Calculated properties

* Ba2CuSb (Fm-3m): r²SCAN+rVV10 ΔH_f -0.67 eV/atom
* MnFe2IrO6 (Pna21): r²SCAN+U ΔH_f -1.48 eV/atom
* LiFeMoO4Cl (P21/m): HSE06 ΔH_f -1.92 eV/atom
* Mg2Si2(BF4)3F9 (P3): r²SCAN ΔH_f -3.29 eV/atom
* BaSrHf2N4 (P21/m): r²SCAN ΔH_f -1.59 eV/atom
* Nb4Si (R-3): r²SCAN ΔH_f -0.35 eV/atom
* Y3MnO6 (P2/c): r²SCAN+U ΔH_f -3.47 eV/atom
* Cs8CrO5(N3)3F (P1): r²SCAN+rVV10 ΔH_f -1.15 eV/atom